Simulation summary

Mg2VB5 (R-3m) was studied in r2SCAN, where its theoretical density equals 3.32 g/cc, its energy above the convex hull of competing phases equals 25 meV per atom, its cohesive energy Ec equals 5.25 eV per atom and its total density of states (TDOS) at EF equals 0.19 per eV per atom.
rock-salt HfN was studied in r2SCAN, where its theoretical density equals 13.80 g/cc, its cohesive energy Ec equals 7.45 eV per atom and its total density of states (TDOS) at EF equals 0.298 per eV per atom. Experiment gives it a density of 14 g/cm³ (theoretical density) and a cohesive energy of 7.57 eV per atom (cubic, atomization energy from thermochemical data at 298 K).
Rb4Nb12O19 (No. 139) was studied in r2SCAN, where its theoretical density equals 6.04 g/cc, its energy above the convex hull of competing phases equals 20 meV per atom, its cohesive energy Ec equals 6.27 eV per atom and its total density of states (TDOS) at EF equals 0.27 per eV per atom.
Within r2SCAN, Sc2Hf3B2C4 (Cmcm) is found to have a theoretical density of 8.53 g/cc, an energy above the convex hull of competing phases of 97 meV per atom, a cohesive energy Ec of 7.22 eV per atom and a total density of states (TDOS) at EF of 0.24 per eV per atom.
ordered NaGa0.5Al0.5O2 (No. 7) was studied in r2SCAN+rVV10, where its theoretical density equals 3.42 g/cc, its energy above the convex hull of competing phases equals 8 meV per atom and its cohesive energy Ec equals 5.02 eV per atom.
ScAlO3 (No. 161) was studied in r2SCAN, where its theoretical density equals 4.08 g/cc, its energy above the convex hull of competing phases equals 55 meV per atom and its cohesive energy Ec equals 6.76 eV per atom. As measured, ScAlO3 (perovskite, Pnma) has a density of 4.28 g/cm³.
Within PBEsol, KZr4N5 (No. 166) is found to have a theoretical density of 6.03 g/cc, an energy above the convex hull of competing phases of -8 meV per atom and a total density of states (TDOS) at EF of 0.17 per eV per atom.
Within r2SCAN, Sc5SiSb4 (No. 63) is found to have a theoretical density of 5.12 g/cc, an energy above the convex hull of competing phases of 56 meV per atom, a cohesive energy Ec of 4.50 eV per atom and a total density of states (TDOS) at EF of 0.26 per eV per atom.
orthorhombic perovskite BiInO3 (No. 33) was studied in r2SCAN, where its theoretical density equals 8.73 g/cc and its cohesive energy Ec equals 4.18 eV per atom.
Within PBEsol, LiZn4AlSi6S6 (No. 36) is found to have a theoretical density of 3.09 g/cc and an energy above the convex hull of competing phases of 44 meV per atom.
Within r2SCAN, LaI (No. 187) is found to have a theoretical density of 6.42 g/cc, an energy above the convex hull of competing phases of 35 meV per atom, a cohesive energy Ec of 3.82 eV per atom and a total density of states (TDOS) at EF of 0.34 per eV per atom.
Within r2SCAN, Zr3Si2 (No. 127) is found to have a theoretical density of 5.85 g/cc, an energy above the convex hull of competing phases of -27 meV per atom, a cohesive energy Ec of 6.21 eV per atom and a total density of states (TDOS) at EF of 0.76 per eV per atom. In experiments on it, the density is 5.9 g/cm³ (tetragonal, theoretical density).
Within r2SCAN+rVV10, SrAg2GeSe4 (No. 23) is found to have a theoretical density of 5.72 g/cc, an energy above the convex hull of competing phases of -7 meV per atom and a cohesive energy Ec of 3.68 eV per atom.
Within r2SCAN, Sr5Sb2O2 (Pnma) is found to have a theoretical density of 4.45 g/cc and a cohesive energy Ec of 4.21 eV per atom.
Within r2SCAN+rVV10, CsTi18B18O6N6 (P-62m) is found to have a theoretical density of 4.50 g/cc, an energy above the convex hull of competing phases of 24 meV per atom, a cohesive energy Ec of 6.82 eV per atom and a total density of states (TDOS) at EF of 0.19 per eV per atom.
K2VO3 (No. 64) was studied in r2SCAN, where its theoretical density equals 2.83 g/cc, its energy above the convex hull of competing phases equals 39 meV per atom and its cohesive energy Ec equals 4.79 eV per atom.